| crystal | symmetry | theory | bulk modulus [GPa] |
|---|---|---|---|
| HfPtS2Se2 | Pm | rev-vdW-DF2 | 38 |